Calculated properties

Compound & Symmetry & Functional & Remark & E$_{mix}$ (ref. BiB$_3$O$_6$ and BiAl$_3$O$_6$, both C2) [meV per atom] \\
\hline
BiAl₂BO₆ & C2 & SevenNet-0 (machine-learned potential) & doubtful: the cell and its end members may not have kept one structure & 26.85 \\